Calculated properties

PBE0-D3(BJ) run on gas-phase reaction ZnCl(OiPr) → ZnCl + OiPr finished: initial-state Zn-O bond length for the ligand that is lost = 1.759 Å, Σ(Wiberg-Mayer bond orders) to the leaving ligand = 0.48, reciprocal of the compliance constant of the bond that breaks = 353 N/m, net charge on the dissociating ligand in the undissociated reactant from Bader analysis = -0.59 e, unrelaxed electronic dissociation energy = 348 kJ mol⁻¹
PBE0-D3(BJ) run on gas-phase reaction Zn(acac)2 → Zn(acac) + acac, acac: acetylacetonato finished: initial-state Zn-O bond length for the ligand that is lost = 1.937 Å, Σ(Wiberg-Mayer bond orders) to the leaving ligand = 0.42, net charge on the dissociating ligand in the undissociated reactant from Bader analysis = -0.69 e, unrelaxed electronic dissociation energy = 474 kJ mol⁻¹
PBE0-D3(BJ) run on gas-phase reaction ZnMe(OSiH3) → ZnMe + OSiH3 finished: initial-state Zn-O bond length for the ligand that is lost = 1.759 Å, Σ(Wiberg-Mayer bond orders) to the leaving ligand = 0.35, reciprocal of the compliance constant of the bond that breaks = 349 N/m, net charge on the dissociating ligand in the undissociated reactant from Bader analysis = -0.69 e, unrelaxed electronic dissociation energy = 458 kJ mol⁻¹
PBE0-D3(BJ) run on gas-phase reaction Zn(dmamp)2 → Zn(dmamp) + dmamp, dmamp: 1-dimethylamino-2-methyl-2-propoxo finished: initial-state Zn-O bond length for the ligand that is lost = 1.862 Å, initial-state Zn-N bond length for the ligand that is lost = 2.185 Å, Σ(Wiberg-Mayer bond orders) to the leaving ligand = 0.49, net charge on the dissociating ligand in the undissociated reactant from Bader analysis = -0.62 e, unrelaxed electronic dissociation energy = 438 kJ mol⁻¹
PBE0-D3(BJ) run on the gas-phase reaction ZnCl2(OMe2) → ZnCl2 + Me2O finished: initial-state Zn-O bond length for the ligand that is lost = 2.093 Å, Σ(Wiberg-Mayer bond orders) to the leaving ligand = 0.12, reciprocal of the compliance constant of the bond that breaks = 66 N/m, net charge on the dissociating ligand in the undissociated reactant from Bader analysis = 0.05 e, unrelaxed electronic dissociation energy = 95 kJ mol⁻¹
PBE0-D3(BJ) run on the gas-phase reaction Zn(acac)2(thf) → Zn(acac)2 + THF, acac: acetylacetonato, thf: tetrahydrofuran finished: initial-state Zn-O bond length for the ligand that is lost = 2.353 Å, Σ(Wiberg-Mayer bond orders) to the leaving ligand = 0.08, reciprocal of the compliance constant of the bond that breaks = 14 N/m, net charge on the dissociating ligand in the undissociated reactant from Bader analysis = 0.03 e, unrelaxed electronic dissociation energy = 53 kJ mol⁻¹
PBE0-D3(BJ) run on gas-phase reaction Zn(OtBu)2 → Zn(OtBu) + OtBu finished: initial-state Zn-O bond length for the ligand that is lost = 1.758 Å, Σ(Wiberg-Mayer bond orders) to the leaving ligand = 0.48, reciprocal of the compliance constant of the bond that breaks = 356 N/m, net charge on the dissociating ligand in the undissociated reactant from Bader analysis = -0.61 e, unrelaxed electronic dissociation energy = 359 kJ mol⁻¹